Calculated properties

ωB97M-V//ωB97X-D3(BJ) predicts that the gas-phase dissociation GaMeCl → GaCl + CH3 (remark: not checked against measurements) has a bond dissociation energy (BDE) at 0 K of 0.81 eV.

ωB97M-V//ωB97X-D3(BJ) predicts that the gas-phase dissociation SnCp(OH) → Sn(OH) + Cp (remark: not checked against measurements) has a bond dissociation energy (BDE) at 0 K of 2.64 eV.